First-principles data

Calculations on a (001)-oriented β-GaAlO3 surface (11.0 Å film) with DFT-LDA yield an electron affinity of 5.5 eV.